{"compound": "O vacancy with 2 added H atoms near the amorphous HfO2/amorphous InGaZn4O7 interface", "system": "0.2 Å from interface 1 on the amorphous HfO2 side", "method": "HISS", "remark": "one site in one model; shallow levels aren't counted; the passivant doesn't stay bonded at the defect; the defect moves or rebonds away from this site", "equilibrium charge state over the entire bandgap of amorphous InGaZn4O7 [e]": 4}
{"compound": "O vacancy in the vicinity of the a-InGaZn4O7/a-Al2O3 interface", "system": "0.7 Å from interface 1 on the amorphous Al2O3 side", "method": "HISS", "remark": "one site in one model; shallow levels aren't counted; includes a wider rearrangement of the stack; a lower structure may be missing", "equilibrium charge state over the entire bandgap of amorphous InGaZn4O7 [e]": 2}